At the r²SCAN level, a Ga atom (bonded to 4 O; 3.96 Å from the defect) at an O vacancy holding one H (charge +1; as H on metal; the missing O was bonded to 2 Ga and 1 Zn; nearest metals Ga at 1.8 Å, Zn at 2.0 Å, Ga at 2.8 Å, Zn at 3.3 Å and Ga at 3.5 Å) in amorphous mixed oxide of indium, gallium and zinc in the atomic proportions 1:3:2 (remark: such values missed their lab check; a learned potential made the glass; includes a lasting rearrangement of the glass) shows a ⁷¹Ga quadrupolar coupling constant C_Q of 16.3 MHz and a η_Q of 0.36.
According to rev-vdW-DF2, the surface step W(CH3)Br4* + H* → WBr4* + CH4* on the (110) face of tungsten (remark: this method puts whole depositions too far uphill) has a reaction energy with each species adsorbed separately of -0.05 eV.